Simulation summary

* bare β-Si3N4(0001), As atom (in AsH; bonded to H, and to N and Si of the surface) of reacted AsH3 (split into AsH (on N and Si), H (on Si) and H (on N)), coverage 0.67 per nm²: r2SCAN+rVV10 (remark: the surface is metastable, as it has a lower form; other products may be lower) bond length As-H 1.53 Å, bond length As-N (to the surface) 2.00 Å, bond length As-Si (to the surface) 2.25 Å, height above the adsorbate-free surface's top heavy atom 1.3 Å
* fluorinated bixbyite In₂O₃(111), with 10.1 F per nm², etch step *InF4 + HCl(g) → *InF4-Cl + H (on 1 F) (HCl splitting its H-Cl bond), 1.78 nm² supercell: RPBE//r2SCAN+rVV10 (remark: not checked against measurements; a barrierless path may exist; the surface has many forms, and lower ones may exist) activation barrier (from the adsorbed state) 0.12 eV, transition-state energy (relative to the separated reactants) 0.11 eV